First-principles data

We ran PBE0-D3(BJ)/SMD//B3LYP-D4 on the aqueous cleavage of the Ge-N bond of Ge(OH)3-NH2 (a cluster model of the oxidised surface of a nitride of Ge) by acid hydrolysis with H3O⁺ (3 further explicit waters, etchant at 1 mol/L, associative path) (remark: this method missed its lab check) and found that its G(reactant complex) − G(separated reactants) at 25 °C is -15.8 kJ/mol, its ΔG_TS1 relative to the sum of the isolated reactants (Ge–O bond making, T = 25 °C) is -0.4 kJ/mol, its free energy of intermediate 1 (adduct) at 25 °C with respect to the separated reactants is -22.6 kJ/mol, its G(INT2, adduct) − G(separated reactants) at 25 °C is -7.2 kJ/mol, its ΔG(separated reactants → Ge-N cleavage TS3) at 25 °C is 18.8 kJ/mol and its relative free energy of the product complex (PC) at 25 °C, with the sum of the isolated reactants set to zero is -50.4 kJ/mol. When Co vacancy hopping in cubic cobalt disilicide (Fm-3m, No. 225) (self-diffusion, rich limits set by the pure elements or spontaneous vacancies, ignoring other compounds) is calculated with RPBE on r²SCAN geometries (remark: the same calculation in r2SCAN missed its lab check; diffusion in real samples may be far faster), the E_a for diffusion, equilibrium c_v, Co-rich is 4.35 eV and the E_a for diffusion, equilibrium c_v, Si-rich is 3.12 eV. When the reaction [C4H9O3P]H* + MoF6 → [C4H9O3P]MoF5* + HF at a full inhibitor layer of butylphosphonic acid (bound by BuPO3H2 + OH* → PC4H10O3* + H2O; 3.4 per nm²) on amorphous SiO2 surface with an OH density of 4.1 nm⁻² (1.45 nm² cell) is calculated with HSE06-D3(BJ)//r²SCAN+rVV10 (remark: not checked against measurements; from a constrained structure, not a true saddle; one patch of a glass that a learned potential made; the products lie above the transition state; the slab has a lower form; the top may be a constrained point on the way into the layer), the transition-state level, with the zero of energy at the separated reactants is 0.24 eV. When an isolated system of one neutral sulfur atom and one neutral cobalt atom (lowest electronic state found, relative to the separate atoms) is calculated with scalar-relativistic CCSD(T) (remark: not checked against measurements), the V(r = 1.2 Å) is 20.27 eV, the V(r = 1.3 Å) is 11.74 eV, the V(r = 1.4 Å) is 5.912 eV, the V(r = 1.5 Å) is 2.008 eV and the V(r = 1.6 Å) is -0.462 eV.